## C3 N1 Sc4 [Pm-3m]
PBE results
D_calc: 3.822 g/cm3
average distance from each atom to its closest neighbor: 2.320 angstrom
cell parameter a: 4.639 angstrom
average nearest-neighbor distance around N (CN = 6): 2.320 angstrom
average nearest-neighbor distance around C (CN = 6): 2.320 angstrom